Computed values

amorphous InGaZnO4 of low density (5.24 g/cm³), O atom (bonded to 1 In and 2 Ga; 3.66 Å from the defect) at interstitial H (charge -1; as a hydroxyl; nearest metals Zn at 2.4 Å, In at 2.7 Å, Zn at 2.8 Å, In at 2.9 Å and In at 2.9 Å) by HSE06 on r²SCAN geometries (remark: such values missed their lab check; a learned potential made the glass; it may ionize in a larger cell; metals trap two of the electrons, and in HSE06 such forms are almost never as stable as charge +1) → quadrupole coupling C_Q of ¹⁷O 6.16 MHz
a-In–Ga–Zn–O with cation ratio In:Ga:Zn = 2:1:1, O atom (bonded to 1 Ga and 2 Zn; to 1 Ga and 3 Zn without the defect; 2.71 Å from the defect) at an O vacancy holding one H (charge +1; as H on metal; the missing O was bonded to 1 Ga and 2 Zn; nearest metals Ga at 1.9 Å, Zn at 2.0 Å, Zn at 2.8 Å, Zn at 3.0 Å and Zn at 3.3 Å) by DFT-r2SCAN (remark: such values missed their lab check; a learned potential made the glass) → quadrupole coupling C_Q of ¹⁷O 5.55 MHz, field-gradient asymmetry η 0.40